First-principles data

ClH3K4 in Cmmm, neutral potassium-site vacancy (next to 1 Cl and 5 H), 48 atoms per supercell by DFT-PBEsol => total spin moment m_s of the cell 1 μB, largest on-site spin moment 0.118 μB
ordered Mg0.25Cd0.75O in Cmmm, neutral magnesium-site vacancy, 32 atoms per supercell by DFT (LDA) (remark: doubtful) => total spin moment m_s of the cell 0.000 μB
ordered CaSn0.5Ge0.5Te2 in P2/m, antimony-on-tin substitution, 1 of 4 replaced by MS0 (remark: doubtful) => total spin moment m_s of the cell 0.000 μB, largest on-site spin moment 0.000 μB
majindeite (Mg2Mo3O8), manganese-on-molybdenum substitution, 1 of 6 replaced by DFT-r2SCAN (remark: doubtful: a label or description may not fit the structure that was computed) => total spin moment m_s of the cell 1 μB, largest on-site spin moment 1.968 μB